DFT results

Ca2LaNbO6 [Pc], Cr on Nb's site by r²SCAN with HSE06 band edges -> trap level E_t − E_v (1+/0) 1.48 eV, trap depth E_c − E_t (1+/0) 3.63 eV
β-Ca₃Al₂N₄, Al_N defect, site 8f at 0.12 0.32 0.02 by HSE06 -> trap level E_t − E_v (1+/0) 1.81 eV, trap depth E_c − E_t (1+/0) 1.94 eV, trap level E_t − E_v (0/1−) 2.46 eV, trap depth E_c − E_t (0/1−) 1.29 eV, trap level E_t − E_v (1−/2−) 3.12 eV, trap depth E_c − E_t (1−/2−) 0.63 eV